Crystal  Case  Method  Remark  Bulk-to-free-surface segregation energy of a substitutional solute, bulk NiAl to NiAl fracture surface (negative ⇒ segregation favoured) [eV]
Mn replacing Ni at the coincidence heterointerface of NiAl(110) and the Si-terminated (111) face of 3C-SiC  1 solute per 1.16 nm², 10:14 surface unit cell match, twist angle 10.9°, SiC strain 1.4% and -0.6%  r²SCAN  not checked against measurements; an idealized interface, with no sites tried inside the SiC; may not be fully relaxed  -0.61